formula, space group, system, functional, volume per atom [Å3/atom]
ordered Hf0.5Zr0.5STe0.5Se0.5, Pm, "m/n superlattice, m = 2, n = 2", PBE+D3(BJ), 24.6
PdNiGeSi, Pmm2, -, GGA-PBEsol, 13.4